Computed values

DFT-HSE06 run on BaCdCl4 [I41/a] finished: calculated least direct gap = 5.51 eV
DFT-HSE06 run on BaYCuTe3 [No. 63] finished: calculated least direct gap = 1.53 eV
DFT-HSE06 run on pyrochlore Lu2Ti2O7 finished: calculated least direct gap = 4.47 eV, density = 7.42 g/cm³, energy above competing phases = 21 meV/atom; vs experimental value: density 7290 kg/m³, or 7.29 g/cm³
DFT-HSE06 run on LiBH4 [No. 121] finished: calculated least direct gap = 8.44 eV
DFT-HSE06 run on ordered Hf0.5Zr0.5O2 [No. 4] finished: calculated least direct gap = 5.85 eV
DFT-r2SCAN run on Sr2MnWO6 [No. 14] finished: calculated least direct gap = 1.48 eV
DFT-PBE run on CsTlPb2F6 [No. 225] finished: calculated least direct gap = 3.12 eV
r²SCAN+D4 run on (NS2Cl4)2(SO4) [P1] finished: calculated least direct gap = 2.30 eV
DFT-HSE06 run on Ba2CePaO6 [No. 12] finished: calculated least direct gap = 2.94 eV
DFT-HSE06 run on Li4PdBr2 [No. 166] finished: calculated least direct gap = 1.06 eV
DFT-HSE06 run on SnBr2 [No. 62] finished: calculated least direct gap = 3.10 eV; vs experimental value: band gap 3.4 eV
r²SCAN+rVV10 run on RaAl2Po2Te2 [No. 66] finished: calculated least direct gap = 1.82 eV